formula, system, method, remark, C_Q(¹¹⁵In) [MHz]
amorphous InGaZnO4 of low density (4.75 g/cm³), "In atom (bonded to 5 O at 2.08 to 2.20 Å), defect-free, quenched sample 8", r2SCAN with semicore states, "such values missed their lab check, which had only other elements; a learned potential made the glass; the sign means little, as η is near 1", 134